compound & case & functional & remark & log10 of the back-reaction rate constant in s⁻¹ at 250 °C & log10 of the reaction probability at 250 °C \\
\hline
clean W(110) & reaction Zr(NMe2)4 → C8H23N4Zr* + H* (by C-H scission; Zr(NMe2)4 = tetrakis(dimethylamido)zirconium) at a full inhibitor layer of butanethiol (bound by BuSH → C4H9* + S* + ½ H2; 2.7 per nm²), less one molecule per cell,, in-plane cell area 1.48 nm², pressure of the gas 10 Pa & transition-state theory on rev-vdW-DF2//r²SCAN+rVV10 & not checked against measurements; from a constrained structure, not a true saddle; other bonds change too; the top may be a constrained point on the way into the layer; with estimated vibrations & 5.2 & -3.5 \\